Simulation summary

Calculations on orthorhombic intermetallic PdSn4 (Ccce) with DFT-PBE yield a computed bandgap energy of 0.00 eV.

Calculations on tetragonal ordered Ga0.5Al0.5P (P-4m2) with DFT-PBE yield a minimum optical phonon frequency ω_min at the Γ point (imaginary modes negative) of 122.8 cm^-1.

Calculations on Sn (Pm-3m) (started as R-3m) with DFT-PBEsol (remark: doubtful) yield a structural energy difference relative to the Pm-3m form of -13.99 meV atom⁻¹.

Calculations on hexagonal Na6SbBi (P-6m2) (ε_[1-100] = -0.5%, uniaxial) with DFT (LDA) yield a strain-induced change in total energy of 0.033 meV atom⁻¹ and an applied uniaxial stress (σ > 0 for tension) of -0.199 GPa.